At the r²SCAN level, a Be dopant on a Ga site in beta-Ga2O3 [C2/m] (tetrahedrally coordinated Ga site, charge state -1) shows a Be off-site displacement Δr of 0.08 Å.